Simulation summary

Calculations on SbCl3(OH)⁻ (aq) (seesaw geometry, singlet state) with ωB97M-V/SMD//B3LYP-D4 with no outer waters yield a lowest Sb–Cl Wiberg bond index of 0.45, a highest antimony–chlorine Wiberg bond order of 0.72 and a Sb-OH bond order (Wiberg) of 0.72.

With ωB97M-V/SMD//B3LYP-D4 with no outer waters, we obtain for aqueous [SbOCl2(OH)3]²⁻ (octahedral, singlet) a lowest Sb–Cl Wiberg bond index of 0.45, a highest antimony–chlorine Wiberg bond order of 0.46, a Wiberg bond index for Sb–O(oxido) of 0.94, a lowest Sb–OH Wiberg bond index of 0.54 and a Sb–OH Wiberg bond order (highest value) of 0.55.